At the optB88-vdW//rev-vdW-DF2 level, the reaction Ru(EtCp)(dmpd)* → Ru(dmpd)* + (EtCp)* on Ru(10-15) precovered with 5.9 O per nm² (1.69 nm² cell, dmpd: 2,4-dimethylpentadienyl) (remark: the same calculation in rev-vdW-DF2 missed its lab check on clean surfaces' barriers; the barrier may be far too high, as the path may not begin at the reactant's lowest pose; the layer rearranges into a higher form than its reference, and a lower one may exist; the search may have missed a lower arrangement of the layer) shows an energy of the transition state relative to the gas-phase reactant of -1.01 eV.
According to optB88-vdW//rev-vdW-DF2, the dissociation of adsorbed N₂H₄ into 2 adsorbed NH₂ on Ir(111) at an acac precoverage of 1.9 nm⁻² (1.61 nm² cell, acac: acetylacetonate) (remark: the same calculation in rev-vdW-DF2 missed its lab check on clean surfaces' barriers; any barrier to entering the layer is left out) has an energy of the transition state relative to the gas-phase reactant of -1.43 eV.
According to optB88-vdW//rev-vdW-DF2, the elementary step HI* + * → H* + I* on Mo(321) with 6.3 I/nm² pre-adsorbed (A = 1.11 nm²) (remark: the same calculation in rev-vdW-DF2 missed its lab check on clean surfaces' barriers; any barrier to entering the layer is left out) has an energy of the transition state relative to the gas-phase reactant of -0.42 eV.
According to r²SCAN+rVV10//rev-vdW-DF2, *H₂O₂ → *OOH + *H on CH₂CHCH₂*-precovered Rh(111), 3.0 CH₂CHCH₂* nm⁻² (A = 1.01 nm²) (remark: the same calculation in rev-vdW-DF2 missed its lab check on clean surfaces' barriers; any barrier to entering the layer is left out; the slab's lower magnetic state isn't used; a reactant or product has no intact minimum) has an energy of the transition state relative to the gas-phase reactant of -0.24 eV.